Calculated properties

Q: What does BEEF-vdW give for SnZn₄O₅ (tin zinc oxide) (Immm) (remark: doubtful: it includes the strain energy of another functional's geometry)?
A: The enthalpy of formation is -1.14 eV/atom.

Task: estimate the PBEsol result for intermetallic BaZnHgGa₂ (Imm2).
Answer: volume per atom 22.8 Å³ per atom